Compound; System; Functional; Remark; Defect concentration nd that lowers κL by 10% at 300 K [per cm³]; Defect concentration nd that lowers κL by 50% at 300 K [per cm³]
3C-silicon carbide; niobium substitutional on carbon, charge +1, Nb relaxed off the site, no free-carrier scattering; PBEsol (partly with r2SCAN force constants) + T-matrix and Boltzmann transport; "the same calculation in r2SCAN missed its lab check on dopants that give free carriers; the defect's scattering is probably a little low; may not be converged in the phonon mesh; from a small supercell, whose images affect the defect strongly"; 1.2e+18; 2.7e+19